- Cd4HgS2Se3 (P1), neutral mercury interstitial, 30-atom supercell, elemental reference states: DFT (LDA) (remark: doubtful: it includes the strain energy of another functional's geometry) formation energy 1.40 eV